Calculated properties

F at a subsurface interstitial site of Si-terminated ZrSi<sub>2</sub>(021), axes c < a < b, 1.6×10¹⁴ F atoms/cm², most stable site 2.58–5.16 Å deep
functional: rev-vdW-DF2
maximum host-atom displacement: 0.95 angstrom
host strain energy E<sub>strain</sub>: 1.77 eV

C/RuAl(110) (Al–Ru-terminated surface), C at 1.3 at./nm², strongest binding site
functional: rev-vdW-DF2
maximum host-atom displacement: 0.07 angstrom
host strain energy E<sub>strain</sub>: 0.09 eV

subsurface F interstitial in Si-terminated C49-TiSi<sub>2</sub>(021), axes a < c < b, the most weakly bound atom of an adsorbed layer of 4.9 F atoms/nm² (4 per cell), with the others left on the surface, most stable site up to 2.37 Å deep
functional: rev-vdW-DF2
remark: the real surface would probably be partly covered by its own adatoms; metastable, as a structure with a displaced host atom lies over 1 eV lower
largest shift in a host atom's position caused by all fluorine atoms in the cell: 0.54 angstrom
energy needed to deform the host lattice to accommodate all F atoms in the cell: 2.46 eV

barrier-top configuration for F diffusion into tetragonal MoSi<sub>2</sub>(112) (Si-terminated), 4 F adatoms per cell (4.8 per nm²), the least tightly bound one between its lowest-energy adsorbed and absorbed (up to 2.15 Å deep) states, the rest staying on the surface
functional: rev-vdW-DF2
remark: the highest saddle may be that of a move along the surface; the saddle leads to a state with a displaced host atom
largest shift in a host atom's position caused by all fluorine atoms in the cell: 2.80 angstrom
energy needed to deform the host lattice to accommodate all F atoms in the cell: 3.46 eV